Simulation summary

Q: What does transition-state theory on ωB97M-V//r2SCAN+rVV10 give for the reaction O-H* + Ru(tmm)(CO)3 → O-Ru(CO)3(tmm·H)* (Ru(tmm)(CO)3 = tricarbonyl(trimethylenemethane)ruthenium) at a full inhibitor layer of aniline (bound by aniline → C6H6N* + H*; 1.4 per nm²) on dried non-crystalline SiO2 featuring exposed, strained Si sites and free OH groups at an areal density of 1.4 nm⁻² (10 Pa gas pressure, 1.45 nm² cell) (remark: not checked against measurements; a higher saddle may lie on the way; an unconfirmed saddle; one patch of a glass that a learned potential made; the product can fall back, so it assumes a further step that takes 1 s; the slab has a lower form; with estimated vibrations)?
A: The lg(r_net / s⁻¹) per site, competing pathways excluded, T = 150 °C is -9.7, the lg(r_net / s⁻¹) per site, competing pathways excluded, T = 250 °C is -8.2 and the lg(r_net / s⁻¹) per site, competing pathways excluded, T = 350 °C is -8.5.